Q: What does G0W0 from r²SCAN (with r²SCAN's spin-orbit coupling added) give for SbB3O6 (C2)?
A: The calculated min. direct gap (G0W0, incl. SOC) is 7.07 eV and the calculated offset of the smallest direct gap above the band gap in G0W0 with SOC is 0.54 eV.